DFT results

* Ag$_2$SnTe$_2$Se [No. 36]: r²SCAN+rVV10 bulk modulus B 45 GPa
* Pb$_3$SnTe$_4$ [No. 160]: r²SCAN+rVV10 bulk modulus B 39 GPa